When the (10-10) surface of PdPtGe (space group P63mc) (10.6 Å film) is calculated with DFT (PBEsol), the N(E) within ~0.2 eV of E_F is 0.489 states/eV per atom.
We ran DFT (PBEsol) on Cu4Pt5W (space group P4/mmm) and found that its N(E) within ~0.2 eV of E_F is 0.762 states/eV per atom, its polycrystalline shear modulus in the Voigt-Reuss-Hill approximation is 90.11 GPa, its Young's modulus E in the Hill approximation is 240.0 GPa, its second-order elastic constant C11 is 390.6 GPa, its second-order elastic constant C12 is 144.9 GPa and its second-order elastic constant C13 is 202.3 GPa.
We ran hybrid DFT (HSE06) on the Ni3HfGe2(10-10) surface (space group P6_3/mmc) (film thickness 10.5 Å) and found that its N(E) within ~0.2 eV of E_F is 0.383 states/eV per atom.
We ran DFT (r2SCAN) on the Sn2InPd2Au(11-20) surface (space group P-3m1) (film thickness 9.1 Å) and found that its N(E) within ~0.2 eV of E_F is 0.404 states/eV per atom.
When the (100) surface of Sc5GeTe4 (space group I4/m) (9.1 Å film) is calculated with DFT-LDA, the N(E) within ~0.2 eV of E_F is 0.685 states/eV per atom.
When the GaRuMnTa(110) surface (space group F-43m) (film thickness 8.5 Å) is calculated with DFT (PBEsol), the N(E) within ~0.2 eV of E_F is 0.637 states/eV per atom, the near-E_F spin polarization is -38.87 % and the maximum spin magnetic moment on a single atom is 3.140 μB.
When the SnRhRuY(110) surface (space group F-43m) (film thickness 4.6 Å) is calculated with DFT (PBEsol) (remark: doubtful), the N(E) within ~0.2 eV of E_F is 0.766 states/eV per atom.
When the (110) surface of La2Ni2Ga (space group Cmmm) (11.3 Å film) is calculated with DFT-LDA, the N(E) within ~0.2 eV of E_F is 0.769 states/eV per atom.
When a thin (110)-oriented layer of TiZrMg2 (~8 Å thick, outermost Mg replaced by Li) is calculated with DFT (r2SCAN) (remark: doubtful: the cells may be in different spin or electronic states, so their differences needn't come from the stated change), the N(E) within ~0.2 eV of E_F is 0.848 states/eV per atom.
When the Al3Zn2NiY3(10-10) surface (space group P-62m) (film thickness 12.0 Å) is calculated with vdW-DF3-opt2 (remark: doubtful: the k-mesh, or the interpolation on it, may be too coarse), the N(E) within ~0.2 eV of E_F is 0.762 states/eV per atom.
We ran HSEsol on the (110) surface of La4AgIn (space group P4/mmm) (5.5 Å film) and found that its N(E) within ~0.2 eV of E_F is 0.813 states/eV per atom.
When In2Pd (space group I4/mcm) is calculated with DFT (r2SCAN) (remark: doubtful), the N(E) within ~0.2 eV of E_F is 0.349 states/eV per atom.